Simulation summary

Crystal	Space group	Case	Method	Remark	Result
amorphous mixed oxide of indium, gallium and zinc in the atomic proportions 1:4:1	-	O atom (neighbours Ga at 1.81 Å (which has 3 O), Ga at 1.88 Å (4 O), In at 2.19 Å (5 O); 2.78 Å from the defect) at an O vacancy (charge +1; the missing O was bonded to 3 Ga; nearest metals Ga at 1.7 Å, Ga at 2.1 Å, Ga at 2.4 Å, Ga at 3.4 Å and In at 3.6 Å)	LAK on r2SCAN geometries	not checked against measurements; a learned potential made the glass; this form is never the stable one in HSE06	isotropic ¹⁷O hyperfine coupling -46.8 MHz; principal ¹⁷O hyperfine value (smallest in size) -33.2 MHz; principal ¹⁷O hyperfine value (middle in size) -33.8 MHz; principal ¹⁷O hyperfine value (largest in size) -73.3 MHz
Pd5HgAs	P4/mmm	r2SCAN structure	DFT (r2SCAN)	-	mean Fermi velocity 7.12 ×10⁵ m/s
gas-phase dissociation n-C5H12⁺ → nPr + C2H5⁺	-	parent molecule: pentane	ωB97M-V//ωB97X-D3(BJ)	not checked against measurements	dissociation energy at 0 K 1.69 eV
otherwise hydrogen-covered silicon (110) surface	-	reaction GeH3* → GeH* + H2(g) (elimination from an adsorbed fragment; the group's H leaves with one of its own H atoms) at two bonded surface atoms (Si-GeH3 and Si-H), surface supercell of 1.25 nm²	ωB97M-V//r2SCAN+rVV10 with a CCSD(T) cluster correction	not checked against measurements; the surface rearranged as it relaxed	reaction energy (to the separated products) 1.51 eV; reaction energy (to the adsorbed products, before desorption) 1.40 eV; desorption energy of the gaseous product 0.11 eV
WSi2	I4/mmm	randomly placed Si atoms on W sites, 5.8 per 100 lattice sites, or 17% of the W sites	LDA on PBEsol geometries	-	density of states at the Fermi level 0.24 states/(eV atom)
hydrogen interstitial (H_i) in a-In-Ga-Zn-O with In:Ga:Zn = 2:1:1	-	simulation cell of 171 atoms, sample ID 3	HSE06 (relaxed in HSE06)	a learned potential made the glass; the activation energy is too high, to judge by measurements	long-range migration barrier from the deepest site (charge +1) 1.54 eV
gaseous ZnFBr	-	name: bromofluorozinc	ωB97M-V//ωB97X-D3(BJ)	-	vertical ionization energy 11.23 eV
amorphous Ga-Zn oxide (Ga:Zn = 5:1)	-	Zn atom (bonded to 4 O; 2.94 Å from the defect) at an O vacancy holding one H (charge +1; as H on metal; the missing O was bonded to 3 Ga; nearest metals Ga at 2.0 Å, Ga at 2.4 Å, Ga at 2.5 Å, Ga at 3.1 Å and Zn at 3.5 Å)	HSE06 on r2SCAN geometries	such values missed their lab check; a learned potential made the glass	quadrupole coupling C_Q of ⁶⁷Zn -25.6 MHz
hexagonal molybdenum phosphide (MoP)	P-6m2	free-standing (0001) nanofilm (thickness 0.8 nm), 5-atomic-layer slab, Mo termination on both surfaces, ordered N overlayer adsorbed on the upper one at a coverage of 5.5 atoms/nm², 300 K, current ∥ [1-100]	PBEsol + non-self-consistent spin-orbit coupling on rescaled r2SCAN geometries	not checked against measurements	ballistic conductance per width (Fermi level shifted by -0.2 eV) 6.27 G₀/nm; ballistic conductance per width (Fermi level shifted by -0.1 eV) 5.62 G₀/nm; ballistic conductance per width (Fermi level shifted by +0.1 eV) 5.02 G₀/nm; ballistic conductance per width (Fermi level shifted by +0.2 eV) 5.34 G₀/nm
monoclinic β polymorph of Ga₂O₃ (C2/m) with Ga-site Sc doping (site fraction 4.17%, dopant density 1.6×10²¹/cm³)	-	periodic array of neutral dopants, site beside 6 O, at the undoped r2SCAN lattice, site symmetry m	DFT (r2SCAN)	not checked against measurements	lattice strain along a if the cell were freed 0.424 %; lattice strain along b if the cell were freed 0.367 %; lattice strain normal to a and b if the cell were freed 0.214 %; linear lattice strain per dopant density 2.11 Å³; calculated change in the band gap from the dopants' lattice strain alone -0.079 eV
bare Cu(111) slab	-	O atom (bonded to C, and to Cu of the surface) of intact adsorbed HCOOH, adsorbate coverage of 1.14 per nm²	r2SCAN ΔSCF on r2SCAN+rVV10 geometries	not checked against measurements	core-level O 1s binding-energy shift (relative to O bonded to C in gaseous HCOOH, after adding the adsorbate-free surface's work function) -1.75 eV; initial-state part of the O 1s shift (relative to O bonded to C in gaseous HCOOH, after adding the adsorbate-free surface's work function) 1.59 eV; final-state (screening) part of the O 1s shift (relative to O bonded to C in gaseous HCOOH, after adding the adsorbate-free surface's work function) -3.34 eV
reaction tmeda* → CH3N(CH2)CH2CH2N(CH3)CH3* + H* on Al/Ni-terminated NiAl(110)	-	tmeda: tetramethylethylenediamine	harmonic transition-state theory on RPBE//rev-vdW-DF2	-	log10 of the backward rate constant in s⁻¹ (300 °C, per site at unit coverages) 5.8; log10 of the reaction probability per collision from the gas (300 °C) -19.8
aqueous-phase HCl attack cleaving the Ti–N linkage of the Ti(OH)₃-NH₂ cluster representing an oxidized titanium nitride surface	-	with 3 extra waters treated explicitly, 1 mol L⁻¹ preassembled etchant, metal first coordinates the incoming group	PBE0-D3(BJ)/SMD//B3LYP-D4	this method missed its lab check; a lower path may exist; the metal has fewer neighbors than in many solids, so may react far more easily than its film; the metal may hold too few waters; ωB97M-V's barriers on metals are below measured ones	Gibbs energy barrier at 25 °C (largest rise from the reactants or any minimum reached first) 101.5 kJ/mol; log10 of the Eyring rate per bond in s⁻¹ (25 °C, 1 mol/L of preassociated etchant) -5.0
OH-terminated amorphous HfO₂ (6.7 OH nm⁻²)	-	reaction O-H* + Hf(OtBu)4 → O-Hf(OtBu)3* + tBuOH (Hf(OtBu)4 = tetrakis(tert-butoxo)hafnium) at a full inhibitor layer of ethanol (bound by EtOH + OH* → C2H5O* + H2O; 5.9 per nm²), surface cell area 1.19 nm², p = 10 Pa	transition-state theory on optB88-vdW//r2SCAN+rVV10	not checked against measurements; a lower path may exist; crowded by its periodic images; from a constrained structure, not a true saddle; one patch of a glass that a learned potential made; with estimated vibrations	log10 of the rate constant of the reaction from the adsorbed state in s⁻¹ (250 °C) -46.5
Langmuir–Hinshelwood step EtCp_ad + O_ad → cyclo[C(CHCH₃)CHCHCHCH]_ad + OH_ad on Mo(110)	-	-	r2SCAN+rVV10//rev-vdW-DF2	the same calculation in rev-vdW-DF2 missed its lab check	activation barrier from the separately adsorbed reactants 1.13 eV
w-GaN:B with B at 4.17% of cation sites	-	(0001) thin film under +1% biaxial strain, one quasirandom Ga₄₆B₂N₄₈ supercell, monodomain state	DFT (r2SCAN)	not checked against measurements	elastic constant C11 351 GPa; elastic constant C12 118 GPa; elastic constant C13 92 GPa; elastic constant C33 389 GPa; elastic constant C44 102 GPa
trimethyl(pyrrolidino)silane adsorbed on amorphous SiO2 with 4.1 OH per nm²	-	adsorbed without dissociation, 0.69/nm²	r2SCAN+rVV10	one small patch, and a learned potential made the glass; the surface is metastable, as it has a lower form; at best metastable, as a reacted form is lower in r2SCAN+rVV10	net Bader charge on the adsorbate 0.15 e; vacuum level shift on adsorption -0.54 eV
tetragonal P4mm BaTiO₃(001) ferroelectric capacitor with V(001) electrodes under short-circuit boundary conditions	-	17 cation planes thick, ending in BaO, bcc V strained to fit the film, abrupt single-domain model, polarity named as it started, at the interface that the polarization points away from	r2SCAN+rVV10	not checked against measurements; the electrode is strained by up to 5.9%; the film lost most of its polarization as it relaxed	areal density of contacts from the film's O to the electrode's V 6.4 per nm²; shortest length of contacts from the film's O to the electrode's V 1.81 Å; mean length of contacts from the film's O to the electrode's V 1.81 Å; areal density of contacts from the film's Ba to the electrode's V 31.8 per nm²; shortest length of contacts from the film's Ba to the electrode's V 2.87 Å; mean length of contacts from the film's Ba to the electrode's V 3.48 Å
dissociation of MoOBr₄* into MoBr₄* and O* on Si-terminated hexagonal MoSi₂(10-11)	-	-	optB88-vdW//rev-vdW-DF2	the same calculation in rev-vdW-DF2 missed its lab check; the surface itself rearranges; only an estimate, as no saddle converged; further bonds break past the saddle	activation barrier from the adsorbed reactant 0.48 eV
amorphous HfSiO₄ with one added Mo atom	-	total charge 0, sample mean over the set of cells	PBEsol on r2SCAN geometries	not checked against measurements; a learned potential made the glass; charge or spin leaves the guest in some cells; an electronic state is unsure	barrier to migrate 10 Å from its lowest site 2.01 eV
tungstenite (tungsten disulfide)	P6₃/mmc	C–vacancy complex (CS–VW), 2H polytype, at the measured lattice, charge -2, atom: S with 1 C at 1.79 Å and 2 W at 2.42 to 2.43 Å, 1.8 Å from the defect	HSE06 ΔSCF on r2SCAN geometries	such values missed their lab check, which had only other elements	core-level S 2p binding-energy shift (relative to the perfect crystal) -0.19 eV
ZnF₂(110) facet	-	ligand transfer F* + Hhfac → hfac* + HF, which hands hfac to a top Zn atom (originally bonded to 5 F), cell area 1.65 nm²	r2SCAN+rVV10	this method missed its lab check on barriers; a lower path may exist; no saddle was found; the product has a lower form	activation barrier (from the adsorbed state) 1.30 eV; overall barrier (largest rise from any state to a later one, desorption included) 1.30 eV
O vacancy decorated with 2 F atoms near the amorphous HfO₂/amorphous InGaZnO₄ interface	-	0.8 angstroms inside the InGaZnO₄ (amorphous) from interface 1	hybrid DFT (HSE06)	one site in one model; a nearby site is lower; a lower state of another sort isn't counted; includes a wider rearrangement of the stack; a lower structure may be missing; not checked against measurements	binding energy (positive if bound) relative to 2 separate atoms of interstitial F 5.0 Å into the amorphous InGaZnO4 (Fermi level at the VBM of amorphous InGaZnO4) 1.70 eV; binding energy (positive if bound) relative to 2 separate atoms of interstitial F 5.0 Å into the amorphous InGaZnO4 (Fermi level at mid-gap of amorphous InGaZnO4) 1.70 eV; binding energy (positive if bound) relative to 2 separate atoms of interstitial F 5.0 Å into the amorphous InGaZnO4 (Fermi level at the CBM of amorphous InGaZnO4) 1.70 eV
transition structure for formation of WClF₅ and AlCl₂F via gas-phase ligand exchange of WF₆ with AlCl₃	-	singlet pathway, elementary step 2 of 2	ωB97X-D3(BJ)	-	Al-F distance (bond that the reaction forms) 1.77 Å; Al-F Mayer bond order (bond that the reaction forms) 0.70
gaseous SiH2Br2	-	name: dibromosilane	CCSD(T)//ωB97X-D3(BJ)	-	vertical ionization energy 10.91 eV; adiabatic ionization energy 10.41 eV
amorphous InGaZnO4	-	O atom (bonded to 2 In and 1 Zn; 2.86 Å from the defect) at interstitial H (charge +1; as a hydroxyl; nearest metals Ga at 2.4 Å, In at 2.6 Å, Ga at 2.8 Å, Ga at 2.9 Å and Zn at 3.0 Å)	DFT (r2SCAN)	not checked against measurements; a learned potential made the glass; includes a lasting rearrangement of the glass; without the cell's charged background, about 0.2 eV higher per unit of positive charge; with the core hole its sign may differ	initial-state O 1s binding-energy shift (relative to its element's mean in the defect-free film) -0.42 eV; initial-state O 1s binding-energy shift (relative to the same atom without the defect) 0.13 eV
interstitial H in non-crystalline Ga₂O₃	-	q = -1, d(H–Ga) = 1.54 Å, 2.15 Å, d_min(H···O) = 2.35 Å	DFT (r2SCAN)	a learned potential made the glass; this method's wavenumbers just missed their lab check	highest harmonic wavenumber of H 2037 cm-1; Bader charge of H -0.43 e
amorphous Hf₂Si₂O₅N₂ with one added Cu atom	-	+2 charge state, Fermi level at the middle of the gap, averaged over supercells using the most stable site in each	r2SCAN+rVV10 on r2SCAN geometries	not checked against measurements; a learned potential made the glass	solution energy (against bulk Cu) 2.08 eV; solution energy (against a free Cu atom) -2.06 eV
amorphous mixed oxide of indium, gallium and zinc in the atomic proportions 1:2:1	-	O atom (bonded to 2 In, 1 Ga and 1 Zn; 3.56 Å from the defect) at interstitial H (charge -1; as H on metal; nearest metals Zn at 1.5 Å, Ga at 2.1 Å, In at 3.3 Å, Zn at 3.4 Å and Ga at 3.5 Å)	LAK on r2SCAN geometries	such values missed their lab check; a learned potential made the glass; usually not the lowest form at this charge; includes a lasting rearrangement of the glass; the sign means little, as η is near 1	quadrupole coupling C_Q of ¹⁷O -2.88 MHz
reaction Ru(dmbd)(CO)3* → Ru(CH3C(CH)C(CH2)CH3)(CO)3* + H* on Ru(0001) precovered with 7.5 NH per nm²	-	1.59 nm² cell, dmbd: 2,3-dimethylbutadiene	harmonic transition-state theory on rev-vdW-DF2	this method missed its lab check on clean surfaces' barriers; may be too fast, as any rise to the separated fragments isn't counted	log10 of the forward rate constant in s⁻¹ (200 °C) 4.3; log10 of the forward rate constant in s⁻¹ (300 °C) 6.0; log10 of the forward rate constant in s⁻¹ (400 °C) 7.2; log10 of the reaction probability per collision from the gas (300 °C, if the layer doesn't block it) 0.0
orthorhombic titanium disilicide (TiSi₂)	Fddd	Si randomly substituted for Ti, c = 11.9/100 per lattice site, or 36% relative to Ti sites only	DFT (PBEsol)	the lattice partly rebuilt itself on relaxing; a cell changed shape, which a film might not allow; not fully relaxed	density 3.75 g/cm³; volume change from the perfect crystal with as many sites (uncertain by 0.5 points or more) 3.9 %
an O vacancy near the interface of amorphous HfO2 on amorphous InGa3Zn2O8	-	6.3 Å into the amorphous InGa3Zn2O8 from interface 1, total charge +2, reaction: H in the O vacancy + H on a nearby anion → the vacancy + H2	hybrid DFT (HSE06)	one path at one site in one model; the H2 is bound to the site; a doubtful saddle; the end is hardly a minimum; an unconfirmed saddle; not checked against measurements	reverse barrier 0.00 eV